Calculated properties

According to optB88-vdW//r2SCAN+rVV10, the reaction [C4H10O3Si]H* + Ru(EtCp)2 → [C4H10O3Si]Ru(EtCp)* + EtCpH (Ru(EtCp)2 = bis(ethylcyclopentadienyl)ruthenium) at a full inhibitor layer of butyltrihydroxysilane (bound by Si(nBu)(OH)3 → SiC4H11O3* + ½ H2; 5.6 per nm²) on clean TiN(100) surface (1.78 nm² periodic slab model) (remark: not checked against measurements; from a constrained structure, not a true saddle; its electronic state is in doubt) has an activation barrier (from the adsorbed state) of 8.86 eV.
According to optB86b-vdW on r2SCAN geometries, Cu solute in cubic RuTi [Pm-3m, no. 221] (rich conditions defined by equilibrium with the elemental solids or by vacancy formation energies falling to zero, other intermetallic or compound phases disregarded) (remark: the same calculation in r2SCAN missed its lab check; this route is in doubt) has an equilibrium activation energy of diffusion by Ru vacancies, from its most stable site (Ru-rich) of 7.96 eV and an equilibrium activation energy of diffusion by Ru vacancies, from its most stable site (Ti-rich) of 4.97 eV.
At the HISS level, interstitial H in β-Si3N4 [P63/m] (net spin 0 μB at charge +1 and 1 μB at charge 0, in a metastable form at charge +1) (remark: a lower electronic state was found; one charge is never the lowest (negative U); one vibration describes it poorly; from an extrapolated curve; such barriers missed their lab check, and real ones can be far lower) shows a classical capture barrier from the configuration-coordinate curves (electron capture at charge +1) of 0.02 eV, a Marcus capture barrier (electron capture at charge +1) of 0.11 eV and a Marcus capture barrier (hole capture at charge 0) of 0.01 eV.
At the r2SCAN on HSE06 geometries level, a vacancy of N in wurtzite GaN [P63mc] (charge 0, spin 1/2, about Cs symmetry, nucleus: N with 4 Ga at 1.94 to 1.95 Å, 3.82 Å from the atom with the most spin, mean of 2 alike) (remark: the sign means little, as η is near 1) shows a quadrupole coupling eQVzz/h of ¹⁴N of 0.32 MHz.
According to HSE06 hybrid DFT, a complex of an interstitial Fe atom and a substitutional Al dopant in Si (charge 0, spin 3/2, about Cs symmetry, nucleus: Si with 4 Si at 2.32 to 2.39 Å and 1 Fe at 2.50 Å, 2.5 Å from the atom with the most spin) (remark: the isotropic part lacks core polarization) has an isotropic ²⁹Si hyperfine coupling a of 5.71 MHz and an axial ²⁹Si hyperfine coupling b (A∥ = a + 2b) of 0.81 MHz.
According to TASK on r2SCAN geometries, O-site-doped In2O3 (Ia-3) with [Cl]/([Cl] + [O]) = 2.08% (9.5×10²⁰ cm⁻³) (periodic dopants in the neutral charge state, lattice vectors of the r2SCAN-relaxed undoped host, spin-orbit effects omitted) (remark: the same calculation in HSE06 missed its lab check) has a rise of the absorption edge (undoped host with as many electrons in rigid bands) of 1.128 eV, an optical effective mass (undoped host with as many electrons in rigid bands) of 0.397 m_e and a unscreened plasma energy (undoped host with as many electrons in rigid bands) of 1.82 eV.
According to HSE06 hybrid DFT, a complex of the O vacancy and a S atom occupying an O lattice site in m-ZrO2 (lowest-energy state along the hop path) (remark: a rival form or path lies close; not checked against measurements) has a relaxation volume (charge +2, Fermi level at the valence band top) of 8.5 Å³ and a relaxation volume (charge +2, Fermi level at the conduction band bottom) of 7.3 Å³.
According to r2SCAN+rVV10, a vacancy of In beside a vacancy of Se in free-standing monolayer InSe (remark: not checked against measurements) has a formation energy when neutral (from solid In and solid Se) of 4.10 eV, a formation energy when neutral (In-rich) of 2.91 eV and a formation energy when neutral (Se-rich) of 2.91 eV.
At the HSE06 ΔSCF on r2SCAN+rVV10 geometries level, a surface Hf atom (bonded to 6 O, and to C of the adsorbate; 0.8 Å below the adsorbate-free surface's top heavy atom) beside intact adsorbed AlEt3 on bare monoclinic HfO2(-111) (coverage 0.76 per nm²) (remark: its lab check passed, but had no case like this; its calibration, in a metal, may not carry over; less sure for a transition metal in a compound) shows a core-level Hf 4f7/2 binding energy (from the vacuum level of the adsorbate-free surface, calibrated to one measured line) of 21.60 eV.
According to rev-vdW-DF2, CH3NC(CH2)NCH2(ads) → CH3NCCH2(ads) + CH2N(ads) on RhSi(011) with Si termination, MnP structure type, axes b < a < c has a N-C distance in the transition state (breaking bond) of 1.94 Å, a magnitude of the transition state's imaginary frequency (rigid slab) of 300 cm-1, a net Bader charge on the adsorbate in the transition state of -1.24 e and a zero-point correction to the forward barrier of -0.10 eV.
At the r2SCAN meta-GGA level, tungsten substituting for gallium near the interface of amorphous SiO2 on amorphous InGaZnO4 (depth in a-InGaZnO4 = 6.1 Å, relative to interface 1) (remark: one site in one model; shallow levels aren't counted; includes a wider rearrangement of the stack) shows a stable charge across the gap of amorphous InGaZnO4 of 3 e.
According to CCSD(T)//ωB97X-D3(BJ), gaseous SiF4 (name: silicon tetrafluoride) (remark: not checked against measurements; the ion is at best metastable) has an anion vertical detachment energy of 2.20 eV.
According to r2SCAN+rVV10, Fe single atom + V_S(top) + V_S(bottom), nearest pair, in free-standing 1T-ZrS2 monolayer (landing site, 46 atoms in the sheet supercell) (remark: the spin state depends on the k-mesh) has a highest filled level relative to the vacuum (on the atom's side) of -5.24 eV and a lowest empty level relative to the vacuum (on the atom's side) of -5.08 eV.
According to r2SCAN-D4/SMD//B3LYP-D4 with no outer waters and a literature proton hydration energy, the proton dissociation step [In(C2H7NO)(H2O)4]^3+ <=> [In(C2H7NO)(OH)(H2O)3]^2+ + H^+ in water (ligand, in any protonation state: ethanolamine) (remark: the same calculation in ωB97M-V/SMD missed its lab check; the method's mean absolute error on like measurements is 4.0 log units) has a pKa at 25 °C of -0.1.
At the ωB97M-V/C-PCM//B3LYP-D4 with no outer waters and a literature proton hydration energy level, the reaction [In(CH3N5)(OH)(H2O)4]²⁺ ⇌ [In(CH3N5)(OH)2(H2O)3]⁺ + H⁺ in aqueous solution (ligand, in any protonation state: 5-aminotetrazolate) (remark: the same calculation in ωB97M-V/SMD missed its lab check) shows a pKa at 25 °C of -1.4.
At the LAK + defect scattering theory level, a Cl atom occupying an Au lattice site in cubic AuAl2 [Fm-3m, no. 225] (remark: not checked against measurements; spin-orbit coupling would change it) shows a residual resistivity in the dilute limit of 15.9 μΩ cm per at.%.